Within RPBE, the (010) surface of Ta2BSb [Cmcm] (slab: large) is found to have a RPBE Ead(COOH) of 0.43 eV, a RPBE Ead(HCOO) of -0.13 eV and a DFT-RPBE adsorption energy of COOH relative to that of HCOO of 0.56 eV.
Pd₆TlBi₁₁(100) [Cm] was studied in RPBE, where its RPBE Ead(COOH) equals 0.26 eV, its RPBE Ead(HCOO) equals -0.56 eV and its DFT-RPBE adsorption energy of COOH relative to that of HCOO equals 0.82 eV.
β-FeB(210) [Pnma] (slab: large) was studied in RPBE, where its RPBE Ead(COOH) equals -0.63 eV, its RPBE Ead(HCOO) equals -1.10 eV and its DFT-RPBE adsorption energy of COOH relative to that of HCOO equals 0.47 eV.
Within RPBE, Ni₅Au₄Ga₆(001) [I4/mmm] is found to have a RPBE Ead(COOH) of 0.17 eV, a RPBE Ead(HCOO) of -0.12 eV and a DFT-RPBE adsorption energy of COOH relative to that of HCOO of 0.29 eV.